Formula; Symmetry; Method; Density [g/cm³]; Energy above competing phases [meV/atom]
SnNaN; P6_3mc, No. 186; r2SCAN+rVV10; 4.96; 18